First-principles data

[optB88-vdW] tetragonal Hf3 Y4 (I4/mmm), (001)-plane biaxial strain: +3%, cell clamped out of plane (remark: doubtful: the average over energy may be far from the value at the Fermi level itself, and can even change the other way): average DOS within approximately ±0.2 eV of the Fermi level = 1.786 states/eV per atom
[PBEsol] TiSe (Pnma), -1.6% uniaxial strain along [001]: average DOS within approximately ±0.2 eV of the Fermi level = 0.540 states/eV per atom, strain energy per atom = 1.515 meV per atom, uniaxial stress (+ tensile, − compressive) = -1.720 GPa
[HSE12s] orthorhombic B6 Ca1 Cr1 V1 (Imm2), -0.8% isotropic strain within the (001) plane: average DOS within approximately ±0.2 eV of the Fermi level = 0.298 states/eV per atom, strain energy per atom = 1.754 meV per atom, average in-plane stress (σxx + σyy)/2 (tensile > 0) = -3.913 GPa
[LDA] Nb3In (Pm-3n), +1.5% uniaxial strain along [110]: average DOS within approximately ±0.2 eV of the Fermi level = 1.488 states/eV per atom
[PBEsol+SOC] cubic Co2 U1 (Fd-3m): average DOS within approximately ±0.2 eV of the Fermi level = 1.627 states/eV per atom, highest spin moment of any atom = 0.656 Bohr magnetons, maximum absolute site-resolved orbital moment m_orb = 0.321 Bohr magnetons
[HSEsol] monoclinic Pd1 Ta1 Te4 (Cm): average DOS within approximately ±0.2 eV of the Fermi level = 0.434 states/eV per atom
[PBEsol] tetragonal C1 Hg2 La1 Os2 (P4/mmm), in the unit cell of LaOs2Zn2C: average DOS within approximately ±0.2 eV of the Fermi level = 0.482 states/eV per atom
[vdW-DF3-opt1] monoclinic Au3 In2 Ni4 (C2/m), (001)-plane biaxial strain: +2%, cell clamped out of plane: average DOS within approximately ±0.2 eV of the Fermi level = 0.572 states/eV per atom
[AM05] orthorhombic Mo5 Sn1 (Cmmm), in the unit cell of Ta5Sn: average DOS within approximately ±0.2 eV of the Fermi level = 1.114 states/eV per atom
[PBEsol] Hf3Zr3GeSi2 (P-62m): average DOS within approximately ±0.2 eV of the Fermi level = 0.602 states/eV per atom, Voigt–Reuss–Hill shear modulus = 74.56 GPa, Hill-averaged Young's modulus = 189.6 GPa, C11 = 237.0 GPa, C12 = 89.14 GPa, C13 = 100.6 GPa
[HSEsol] hexagonal Cu2 Se1 Y2 (P-6m2): average DOS within approximately ±0.2 eV of the Fermi level = 0.421 states/eV per atom
[MS1] NaLi2WF6 (R-3) (remark: doubtful: the average over energy may be far from the value at the Fermi level itself, and can even change the other way): average DOS within approximately ±0.2 eV of the Fermi level = 1.606 states/eV per atom
[PBEsol] tetragonal As1 Au2 Bi1 (I-42d): average DOS within approximately ±0.2 eV of the Fermi level = 0.501 states/eV per atom
[rev-vdW-DF2] monoclinic Hf1 Pt2 Se4 Te2 (Cm), +2% isotropic strain within the (001) plane: average DOS within approximately ±0.2 eV of the Fermi level = 0.239 states/eV per atom, strain energy per atom = 6.066 meV per atom, average in-plane stress (σxx + σyy)/2 (tensile > 0) = 2.108 GPa
[r2SCAN] rhombohedral Cs1 F6 Mn1 (R-3m) (remark: doubtful: the average over energy may be far from the value at the Fermi level itself, and can even change the other way): average DOS within approximately ±0.2 eV of the Fermi level = 0.778 states/eV per atom
[r2SCAN] cubic La1 Mg5 (F-43m): average DOS within approximately ±0.2 eV of the Fermi level = 0.516 states/eV per atom
[r2SCAN] monoclinic Hf1 Nb4 (C2/m): average DOS within approximately ±0.2 eV of the Fermi level = 1.328 states/eV per atom, Voigt–Reuss–Hill shear modulus = 28.71 GPa, Hill-averaged Young's modulus = 81.17 GPa, Voigt-Reuss-Hill Poisson ratio ν_VRH = 0.414, longitudinal wave speed cL in a polycrystal = 4.475 km/s, vt (polycrystal) = 1.718 km/s
[r2SCAN] monoclinic Ba1 La1 Mg1 Sr1 Te4 (P2/m): average DOS within approximately ±0.2 eV of the Fermi level = 0.374 states/eV per atom, Voigt–Reuss–Hill shear modulus = 21.64 GPa, Hill-averaged Young's modulus = 55.25 GPa, Voigt-Reuss-Hill Poisson ratio ν_VRH = 0.277, longitudinal wave speed cL in a polycrystal = 3.632 km/s, vt (polycrystal) = 2.018 km/s
[MS-B86bl] Ti2NbMn3 (P4/mmm), -1.5% uniaxial strain along [001] (remark: doubtful: the k-mesh, or the interpolation on it, may be too coarse): average DOS within approximately ±0.2 eV of the Fermi level = 0.969 states/eV per atom
[PBEsol] rhombohedral Al1 Fe1 Ga1 Sc4 Zn1 (R3m): average DOS within approximately ±0.2 eV of the Fermi level = 0.533 states/eV per atom
[LDA] TiMoTaC3 (P3m1), at 12 GPa: average DOS within approximately ±0.2 eV of the Fermi level = 0.385 states/eV per atom
[PBEsol] orthorhombic Ag1 Cl1 Na2 (Cmcm): average DOS within approximately ±0.2 eV of the Fermi level = 0.174 states/eV per atom, Voigt–Reuss–Hill shear modulus = 8.09 GPa, Hill-averaged Young's modulus = 21.50 GPa, Voigt-Reuss-Hill Poisson ratio ν_VRH = 0.328, longitudinal wave speed cL in a polycrystal = 3.105 km/s, vt (polycrystal) = 1.570 km/s
[HSE06] orthorhombic Bi2 Sn1 Zn1 (Pmmn), +2% [001] uniaxial strain, lateral dimensions fixed: average DOS within approximately ±0.2 eV of the Fermi level = 0.397 states/eV per atom
[r2SCAN] MnNi3 (Pmmn): average DOS within approximately ±0.2 eV of the Fermi level = 0.805 states/eV per atom, spin polarization near the Fermi level = -58.24 %, highest spin moment of any atom = 3.526 Bohr magnetons; vs lab value: MnNi3 (Pm-3m): ordered moment 3.2 μB (for Mn, ordered alloy)
[MS-PBEl] rhombohedral Ca2 O6 Ta1 Ti1 (R3), in the unit cell of Ca2TaPbO6 (remark: doubtful: the average over energy may be far from the value at the Fermi level itself, and can even change the other way): average DOS within approximately ±0.2 eV of the Fermi level = 0.313 states/eV per atom
[WC] PuIn2 (P6/mmm) (remark: not the ground state): average DOS within approximately ±0.2 eV of the Fermi level = 2.420 states/eV per atom, mean Fermi velocity ⟨vF⟩ = 1.565 10⁵ m/s, spin polarization near the Fermi level = 74.52 %, highest spin moment of any atom = 5.107 Bohr magnetons
[GFN1-xTB (tight binding)] rhombohedral C1 Ge4 Si3 (R3m), -3% isotropic strain within the (11-20) plane: average DOS within approximately ±0.2 eV of the Fermi level = 0.116 states/eV per atom, strain energy per atom = 15.95 meV per atom, average in-plane stress (σxx + σyy)/2 (tensile > 0) = -4.464 GPa
[PBEsol+SOC] tetragonal N1 Zr2 (I41/amd): average DOS within approximately ±0.2 eV of the Fermi level = 0.409 states/eV per atom
[WC] monoclinic barium bismuth oxide (C2/m), under uniaxial strain of -3% in the [001] direction: average DOS within approximately ±0.2 eV of the Fermi level = 0.099 states/eV per atom, strain energy per atom = 7.189 meV per atom, uniaxial stress (+ tensile, − compressive) = -4.392 GPa
[LDA] tetragonal Al1 Co2 Cu2 Ga1 Ti2 (P-4m2): average DOS within approximately ±0.2 eV of the Fermi level = 0.900 states/eV per atom
[SG4] Ta2Si (I4/mcm): average DOS within approximately ±0.2 eV of the Fermi level = 0.545 states/eV per atom
[PBEsol] Ta2GaC MAX phase, (0001)-plane biaxial strain: +2%, cell clamped out of plane: average DOS within approximately ±0.2 eV of the Fermi level = 0.410 states/eV per atom, strain energy per atom = 14.93 meV per atom, average in-plane stress (σxx + σyy)/2 (tensile > 0) = 8.414 GPa